Computed values

Q: What does r2SCAN ΔSCF on r2SCAN+rVV10 geometries give for a surface Ge atom (bonded to 2 Ge, and to C of the adsorbate; 0.6 Å below the adsorbate-free surface's top heavy atom) beside reacted CH2 (inserted into a surface Ge-Ge bond) on bare Ge(100) in the p(2×2) buckled-dimer reconstruction (coverage 0.78 per nm²) (remark: a 3p hole stands in for the 3d one; other products may be lower; less sure, as electrons probably drifted into a level that the hole pulls down)?
A: The Ge 3d5/2 core-level binding energy (CLBE, from the surface's pre-adsorption vacuum level, aligned to one measured peak) is 34.07 eV, the ΔBE(Ge 3d5/2) vs. the substrate peak is 0.27 eV and the ΔBE_final(Ge 3d5/2) vs. substrate peak is -0.13 eV.